Simulation summary

hybrid DFT (HSE06) run on Mg2Sc2Sn2O9 in P-3 finished: total magnetic moment per atom = 0.0 Bohr magnetons per atom
DFT (r2SCAN) run on Mo3Co2Si3 in P6_3/mcm finished: total magnetic moment per atom = 0.2 Bohr magnetons per atom
DFT (r2SCAN) run on Fe3Ga2Te2 in C2/m finished: highest magnetic moment on any atom = 2.63 μB, magnetization = 0.00 T, magnitude of the spin polarization at the Fermi level = 0.00 %
r2SCAN+U+rVV10 run on Ti7F27 in P1 finished: mass per unit volume = 2.70 g/cm3
DFT (r2SCAN) run on Ti2Nb2N3 in Pmma finished: V/N = 11 Å³/atom
r2SCAN+U run on LiMg2NiO4 in Cmce finished: shear elastic modulus = 118 GPa, E = 282 GPa
hybrid DFT (HSE06) run on NiCu6Ge in P4/mmm finished: calculated band-gap energy = 0.0 eV
DFT (r2SCAN) run on Ta5Ge3 in I4/mcm, (112) surface finished: surface energy σ = 2.1 J/m²
DFT (r2SCAN) run on CaScHf2ON3 in P4/nmm finished: V/N = 12 Å³/atom
hybrid DFT (HSE06) run on Rh2GaAs in Pmn2_1 finished: calculated band-gap energy = 0.0 eV
HSE06, as a correction to r2SCAN run on Nd3WO6(BO3) in P6_3, (11-20) facet (remark: 4f levels left out) finished: HSE06 electron affinity = 1.23 eV
r2SCAN+rVV10 run on AgZnF7 in Imma finished: formation enthalpy = -1.4 eV per atom
r2SCAN+rVV10 run on (101)-oriented Sr3AlO4F surface in I4/mcm finished: VBM depth below vacuum (semi-local functional) = 5.35 eV, electron affinity (semilocal DFT) = 0.25 eV
DFT (r2SCAN) run on (310)-oriented A15 Mo3Ga surface finished: surface energy σ = 2.9 J/m²
r2SCAN+U+rVV10 run on CuGa3O5 in C2/m finished: bulk modulus = 180 GPa
DFT (r2SCAN) run on Ru3Ge in P6_3/mmc finished: total magnetic moment per atom = 0.5 Bohr magnetons per atom